W-Al compound WAl$_{5}$ in P6$_{3}$22, #182, substitutional Ti on the Al site (site 1 of 3), 1 in 40 by r2SCAN+SOC → density of states within about 0.4 eV of the Fermi level 0.220 states/eV per atom
ordered MoAs$_{0.75}$P$_{0.25}$ in Pm, #6 by optPBE-vdW → density of states within about 0.4 eV of the Fermi level 0.685 states/eV per atom, energy of mixing from MoAs and MoP in the Pnma structure 8.331 meV/atom
Ca-Mg-Al compound Ca$_{6}$Mg$_{5}$Al in C2/m, #12, substitutional Sn on the Mg site (site 1 of 3), 1 in 10 by DFT (LDA) → density of states within about 0.4 eV of the Fermi level 0.696 states/eV per atom
Ta-Pd-Zn compound TaPd$_{6}$Zn in P4/mmm, #123 by r2SCAN+SOC → density of states within about 0.4 eV of the Fermi level 0.429 states/eV per atom
RuIr3 in P4/mmm, Pd substituting for Ir (next to 8 Ir and 4 Ru), 1 in 24 by HSEsol → density of states within about 0.4 eV of the Fermi level 0.735 states/eV per atom
Pt$_{2}$S$_{2}$SeTe in Cm, #8, neutral S monovacancy (site 2 of 4), 36-atom cell by vdW-DF2 → density of states within about 0.4 eV of the Fermi level 0.276 states/eV per atom
YCo$_{2}$B$_{2}$C in I4/mmm, #139 by DFT-r2SCAN → density of states within about 0.4 eV of the Fermi level 0.796 states/eV per atom
Ti$_{6}$CN in P$\bar{3}$1c, #163, neutral Ti monovacancy, 48-atom cell by DFT-HSE06 → density of states within about 0.4 eV of the Fermi level 0.552 states/eV per atom
Ta4Co7Ag in R-3m by DFT-r2SCAN → density of states within about 0.4 eV of the Fermi level 1.059 states/eV per atom, spin polarisation near the Fermi level -2.07 %, largest spin moment on one atom 1.641 μB
ε-Fe, substitutional Sc, 1 in 36 by DFT-PBEsol (remark: doubtful: it relaxed to a cell whose proportions differ from the given one's by over 8%) → density of states within about 0.4 eV of the Fermi level 1.256 states/eV per atom, spin polarisation near the Fermi level -1.52 %, net spin moment of the cell 2.689 μB, largest spin moment on one atom 1.032 μB
Fe-Ir-Pt compound FeIr$_{6}$Pt in P4/mmm, #123 by r2SCAN+rVV10 → density of states within about 0.4 eV of the Fermi level 1.025 states/eV per atom, spin polarisation near the Fermi level 14.97 %, largest spin moment on one atom 3.222 μB
yttrium gallium oxide (Y$_{3}$GaO) in Pm$\bar{3}$m, #221, neutral Y monovacancy, 40-atom cell by DFT-r2SCAN → density of states within about 0.4 eV of the Fermi level 0.541 states/eV per atom
scandium germanide (ScGe) in Pnma, #62 by OFR2 → density of states within about 0.4 eV of the Fermi level 0.485 states/eV per atom
palladium nickel germanide (Pd$_{2}$Ni$_{12}$Ge$_{7}$) in P$\bar{6}$, #174, neutral Ge monovacancy (site 1 of 3), 42-atom cell by DFT-PBEsol → density of states within about 0.4 eV of the Fermi level 0.646 states/eV per atom
Ti-Ir-Pd-Cu compound TiIrPdCu in F$\bar{4}$3m, #216, substitutional Ru on the Ir site, 1 in 8 by HSEsol → density of states within about 0.4 eV of the Fermi level 0.196 states/eV per atom
Ti-Ir-Co compound Ti$_{2}$Ir$_{9}$Co in P4/mmm, #123 by DFT-PBEsol (remark: not the ground state) → density of states within about 0.4 eV of the Fermi level 0.858 states/eV per atom, spin polarisation near the Fermi level 0.58 %, largest spin moment on one atom 1.412 μB